First-principles data

β-Si3N4(0001) with 6.0 NH2 and 6.0 NH per nm², reaction N-Al(NH2)(OiPr)* + NH3 → N-Al(NH2)2* + iPrOH (co-reactant's ligand exchange; following N-H* + AlMe2(OiPr) → N-AlMe(OiPr)* + CH4 and then N-AlMe(OiPr)* + NH3 → N-Al(NH2)(OiPr)* + CH4; the grafted Al is bonded to one N and two NH2 of the surface), 1.50 nm² cell by r2SCAN+rVV10 (remark: other bonds change too) → zero-point energy correction to the activation barrier from the adsorbed state 0.00 eV
reaction Ni(CH2CHCH2)(Cp)* → Ni(CH2CHCH)(Cp)* + H* on Ni-terminated δ-Ni2Si(100) (axes b < a < c) precovered with 22.9 Ni per nm², in-plane cell area 1.05 nm² by harmonic transition-state theory on optB88-vdW//rev-vdW-DF2 (remark: the same calculation in rev-vdW-DF2 missed its lab check on clean surfaces' barriers; an adsorbate's ring lies on the surface, and has nearly left its metal; an adsorbed state may be short-lived; the barrier may be too high, as the path starts above the reactants' lowest state; the program warned about an electronic state; may be too fast, as any rise to the separated fragments isn't counted) → 200 °C forward rate constant, log10(k/s⁻¹) 8.5, 300 °C forward rate constant, log10(k/s⁻¹) 9.2, 400 °C forward rate constant, log10(k/s⁻¹) 9.7
RhO(CH2CHCH2) adsorbed on the Rh(100) surface by rev-vdW-DF2 → nearest-neighbor distance from adsorbate Rh to surface Rh 2.56 Å, nearest surface Rh distance from adsorbate C 2.13 Å, nearest surface Rh distance from adsorbate O 1.98 Å, longest C-C bond length in the adsorbate 1.48 Å, Rh-C bond length of the adsorbed species 2.32 Å, Rh-H bond length of the adsorbed species 1.80 Å
V diffusion along the Σ7 (21-30)[0001] symmetric tilt grain boundary in hcp Ru by RPBE (remark: the same calculation in r2SCAN missed its lab check) → Q ∥ [0001] (incl. any defect formation) 2.10 eV, Q ∥ [4-510] (incl. any defect formation) 3.28 eV
the reaction Si(CH3)2(OCH(CH2N(CH3)2)(CH3))* → dmap* + Si(CH3)2* on Ni(111), dmap: 1-dimethylamino-2-propoxide by rev-vdW-DF2 → O-Si bond length in the transition state (breaking bond) 2.49 Å, transition-state imaginary-mode wavenumber with immobile slab atoms, sign dropped 160 cm^-1, Q_ads^TS (Bader, net) -0.01 e, ΔZPE‡ (forward) -0.06 eV
a single Au adatom on Ti(0001) under 1.5% of biaxial compression by DFT-PBEsol (remark: the same calculation in r2SCAN+rVV10 missed its lab check on metal adatoms; the program warned about an electronic state) → adatom binding energy relative to the free atom (negative = bound) -4.708 eV
a-InGaO (In:Ga = 3:1), In atom (with a share of the trapped electrons; neighbours O at 2.08, 2.12, 2.17, 2.26 and 2.28 Å; nearest metal In at 2.71 Å; 2.68 Å from the defect) at interstitial H (charge -1; as a hydroxyl; nearest metals In at 2.4 Å, Ga at 2.6 Å, In at 2.6 Å, In at 2.7 Å and In at 2.8 Å) by DFT (r2SCAN) (remark: a learned potential made the glass; it may ionize in a larger cell; metals trap two of the electrons, and in HSE06 such forms are almost never as stable as charge +1) → increase in s-electron count within the atomic sphere relative to the same atom without the defect 0.05
the reaction CH3CH(CH3)NH* → CH3CH(CH3)N* + H* on Al-terminated NiAl(100) by RPBE//rev-vdW-DF2 → energy barrier for the surface reaction from the adsorbed initial state 1.27 eV
a-GaZnO (Ga:Zn = 5:1), O atom (neighbours Ga at 1.82 Å (which has 4 O), Ga at 1.83 Å (4 O), Zn at 2.11 Å (5 O); 2.65 Å from the defect) at an O vacancy (charge +2; the missing O was bonded to 3 Ga; nearest metals Ga at 2.3 Å, Ga at 2.3 Å, Ga at 2.6 Å, Ga at 2.8 Å and Ga at 3.5 Å) by LAK with a full core hole on r2SCAN geometries (remark: such values missed their lab check; a learned potential made the glass) → change in oxygen K-edge X-ray absorption onset energy from that of the same atom without the defect -0.70 eV, shift of the intensity-weighted mean energy of the O K-edge absorption vs. the same atom with the defect absent 0.09 eV
Ge on Si's site near the interface of HfO2/SiO2 on Si(001), 0.7 Å into the amorphous SiO2 from interface 2, the first interface of SiO2 with HfO2, at a site bonded to 4 O by DFT (r2SCAN) (remark: one site in one model; shallow levels aren't counted; includes a wider rearrangement of the stack) → Fermi-level-independent charge state within the band gap of Si -2 e
vacant O site near the interface between SiO2 and relaxed Si0.25Ge0.75(001), 1.4 Å into the amorphous SiO2 from interface 1, total charge 0, reaction: Si-Si + H2 → Si-H + H-Si by HSE06 + transition-state theory with a kT/h prefactor (remark: one path at one site in one model; the reactants have a lower arrangement; not checked against measurements) → log10 of the zero-point-energy-corrected forward reaction frequency in Hz (s⁻¹) at 125 °C -20.3, log10 of the zero-point-energy-corrected forward reaction frequency in Hz (s⁻¹) at 400 °C -6.5
reaction Co(iPr-amd)2* → Co(CH3CH(CH3)NC(CH2)NCH(CH3)CH3)(iPr-amd)* + H* on Si-terminated CoSi2(111) precovered with 2.0 N(CH3)2 per nm², 1.49 nm² cell, iPr-amd: N,N'-diisopropylacetamidinate by rev-vdW-DF2 (remark: this method missed its lab check on clean surfaces' barriers; the clean surface was searched harder than the layer; it binds differently on the clean surface) → ΔΔE_TS (covered − clean, each vs. gas phase) 1.56 eV
quartz (SiO2) (space group P3_221), F–Sn defect pair (F_O–Sn_Si), spin magnetic moments of 0 and 1 μB in charge states +1 and 0, respectively, metastable in charge state +1 by hybrid DFT (HSE06) (remark: it has rearranged away from the named sites; such values missed their lab check) → Franck–Condon energy EFC in final charge state +1, from the ground-state geometry of initial charge state 0 1.84 eV, Huang–Rhys S of the final charge state +1 after a vertical transition at the geometry of charge state 0 86, effective vibrational energy ħΩ of the charge +1 state along the +1/0 configuration coordinate 18 meV, Franck–Condon energy EFC in final charge state 0, from the ground-state geometry of initial charge state +1 2.02 eV, Huang–Rhys S of the final charge state 0 after a vertical transition at the geometry of charge state +1 100, effective vibrational energy ħΩ of the charge 0 state along the +1/0 configuration coordinate 17 meV
HfSiO4 (space group I4_1/amd), Al–Ti defect pair (Al_Si–Ti_Hf), charge +1, spin 1, about C1 symmetry, nucleus: Al with 4 O at 1.69 to 1.80 Å, part of the defect, 1.8 Å from the atom with the most spin by hybrid DFT (HSE06) → ²⁷Al CQ -14.4 MHz, asymmetry of the EFG tensor 0.60, atomic spin population (Voronoi partitioning) -0.006 electrons, s-orbital spin population in the atom's PAW sphere -0.005 electrons, p-projected spin magnetization within the atom's PAW sphere -0.010 electrons, d-projected spin magnetization within the atom's PAW sphere 0.002 electrons
a-InZnO (In:Zn = 2:1), O atom (bonded to 2 In and 2 Zn; 2.70 Å from the defect) at interstitial H (charge -1; as a hydroxyl; nearest metals Zn at 2.4 Å, In at 2.5 Å, Zn at 2.6 Å, In at 2.8 Å and In at 3.1 Å) by DFT (r2SCAN) (remark: such values missed their lab check; a learned potential made the glass; metals trap two of the electrons, and in HSE06 such forms are almost never as stable as charge +1; includes a lasting rearrangement of the glass) → ¹⁷O quadrupolar coupling constant C_Q 1.92 MHz, asymmetry ηQ of the quadrupole coupling tensor 0.75
Ta2N (space group P-31m), interstitial Br (Br_i) diffusion, highest TS for 3D diffusion, Br coordination: 5 Ta + 3 N, off-lattice host Ta by DFT (r2SCAN) → partial charge on bromine from Bader analysis -0.64 e, bromine atomic volume V from Bader partitioning 15.6 Å³
Ge dangling bond backed by two Ge and one O, with the dangling-bond Ge swapped for Al, near the GeO2 interface on Ge(001), 0.8 Å on the germanium side of interface no. 1 by HISS (remark: one site in one model; one charge is only metastable; the defect moves or rebonds away from this site; a nearby site is lower; a lower state of another sort isn't counted; the same calculation in HSE06 missed its lab check) → E(0/-1) − EV, with EV of Ge -0.02 eV
reactant complex of the gas-phase oxidative addition NbHCp2 + N2H4 → NbH(NH2)2Cp2, in the S = 1 spin state by ωB97M-V//ωB97X-D3(BJ) (remark: not checked against measurements) → enthalpy relative to the separated reactants at 298 K -19.8 kJ mol⁻¹
Sb atom inserted into amorphous Ni50Ta50, starting positions at the largest voids, after relaxation, mean over sites by DFT (r2SCAN) (remark: not checked against measurements; a learned potential made the glass; other atoms move most in some hops) → saddle-point solution energy of the lowest-barrier hop vs. bulk Sb 2.58 eV
p(2×2)-O/Ir(111) (0.25 ML, fcc hollow), Al atom (bonded to 3 H and N) of intact adsorbed AlH3(NMe3), surface coverage 0.98 nm⁻² by r2SCAN on r2SCAN+rVV10 geometries (remark: at best metastable, as a reacted form is lower) → Q_Bader of Al (ground state) 2.20 e, atoms-in-molecules (AIM) charge on Al with the core vacancy present and its charge counted 2.13 e, number of electrons gained by the adsorbate on core-hole formation from Bader analysis, which overestimates the charge transfer 0.31
a-InGaZnO4 at a low density of 4.75 g/cm³, O atom (neighbours Ga at 1.85 Å (which has 4 O), Zn at 1.91 Å (3 O), Ga at 1.92 Å (3 O); 3.11 Å from the defect) at an O vacancy with two H 3.0 Å away (charge +1; as H2; the missing O was bonded to 1 Ga and 2 Zn; the metals nearest to the vacant site are Ga at 1.8 Å, Zn at 2.6 Å, Zn at 2.8 Å, In at 3.1 Å and Ga at 3.7 Å) by LAK on r2SCAN geometries (remark: not checked against measurements; a learned potential made the glass; the structure isn't a minimum in HSE06; this form is never the stable one in HSE06) → isotropic ¹⁷O hyperfine constant a_iso -101 MHz, principal value of A(¹⁷O) with the smallest magnitude -88.0 MHz, intermediate-magnitude principal value of the ¹⁷O hyperfine tensor -88.0 MHz, largest-magnitude principal value of the ¹⁷O hyperfine tensor -127 MHz
IrO2 (space group P4_2/mnm), nitrogen trapped by the iridium vacancy, N coordination: 1 O, host O off-site by DFT (r2SCAN) → partial charge on nitrogen from Bader analysis 0.05 e, nitrogen atomic volume V from Bader partitioning 7.8 Å³
hydrogenated amorphous silicon, with 10% H (modelled as H12Si108), reaction Si-H + H2S → Si-SH + H2 of one molecule with one Si-H bond, at one 1.49 Å bond picked for a low transition state, with the attacked Si bonded to 1 H and 3 Si, and the leaving H to 1 Si by rev-vdW-DF2 on r2SCAN+rVV10 geometries (remark: the same calculation in r2SCAN+rVV10 missed its lab check on reaction energies; a learned potential made the glass; some cells of the glass have a lower form) → ΔEr (free gas + empty glass → reacted glass + free gaseous byproduct, < 0 if favorable) -0.52 eV
β-Ga2O3 (space group C2/m), Zn incorporated on the Ga sublattice, Ga site, CN = 4 (O), d_avg = 1.84 Å, M = 1 μB (q = 0), 0 μB (q = -1), metastable at q = -1 by hybrid DFT (HSE06) (remark: the carrier changes its orbital on the way; the host also self-traps holes; from an extrapolated curve; such barriers missed their lab check, and real ones can be far lower) → classical thermal barrier for hole capture from the 1D configuration-coordinate model, starting charge state -1 0.00 eV
single Co adatom on Mo(110) with Mg in a quarter of its top layer by r2SCAN+rVV10 (remark: not checked against measurements; functionals disagree on its spin; the added element's arrangement is assumed) → Ea for hopping along the fast-diffusion direction 1.021 eV
rutile SnO2 (space group P4_2/mnm), Al–N defect pair (Al_Sn–N_O), charge +4, C1 symmetry, local vibrational mode: the 3rd highest of 6 found about its light atoms, mainly a stretch of O-Al by DFT (r2SCAN) (remark: its lab check passed, but had no case like this; the defect has a further local mode, which wasn't calculated) → harmonic wavenumber 862 cm^-1, ¹⁸O-labelled mode wavenumber in the harmonic approximation (label replacing one ¹⁶O at 1.72 Å from the Al of the defect) 837 cm^-1
Si(100)-(2×1) with one F on each dimer atom and adsorbed N2, molecular adsorption, coverage 0.85 nm⁻² by r2SCAN+rVV10 → nearest nonbonded approach of adsorbate N to surface F 2.92 Å, maximum adsorption-induced N–N bond length change 0.000 Å
In-Ga-Zn oxide (amorphous, 3:1:2 metal atomic ratio), In atom (with a share of the trapped electrons; neighbours O at 2.13, 2.17, 2.23 and 2.39 Å; nearest metal Zn at 3.05 Å; 1.87 Å from the defect) at an O vacancy (charge 0; the missing O was bonded to 3 In; nearest metals In at 1.9 Å, In at 1.9 Å, In at 2.3 Å, Zn at 3.5 Å and Zn at 3.5 Å) by HSE06 on r2SCAN geometries (remark: such values missed their lab check, which had only other elements; a learned potential made the glass) → indium-115 quadrupolar coupling C_Q -153 MHz, asymmetry ηQ of the quadrupole coupling tensor 0.23
zinc-blende GaP (space group F-43m), Si–H defect pair (Si_Ga–H_i), charge +1, spin 1/2, about C3v symmetry, nucleus: P with 1 H at 1.62 Å and 3 Ga at 2.34 Å, with the most spin by PBEsol on HSE06 geometries (remark: this charge is never the stable one) → atomic spin population (Voronoi partitioning) 0.314 electrons
InP (space group F-43m), Si on P's site at the P core of the perfect 60° dislocation, Burgers vector 1/2⟨110⟩, line along ⟨110⟩, glide plane (111), core structure: glide set, with a 5/7 ring and a single period, one defect per 16.7 Å of line by DFT (r2SCAN) (remark: this method missed its lab check in Si; includes the potential of a charged line, which depends on the cell) → dislocation binding energy (positive = attractive), EF at 63% of the gap above the VBM, charge +1 at the core and -1 in the bulk 1.23 eV
ordered Mg0.25Zn0.75Se (space group P-43m), interstitial Ar atom, atomically ordered alloy by DFT (r2SCAN) → minimum Ar–Mg interatomic distance in charge state 0 2.46 Å
m-ZrO2, Al–Ga defect pair (Al_Zr–Ga_Zr), charge -1, spin 1/2, about C1 symmetry, nucleus: O with 1 Al at 1.95 Å and 2 Zr at 2.04 to 2.05 Å, 2.38 Å from the atom with the most spin by r2SCAN on HSE06 geometries (remark: this charge is never the stable one) → nuclear quadrupole coupling constant of ¹⁷O -1.37 MHz, atomic spin population (Voronoi partitioning) 0.125 electrons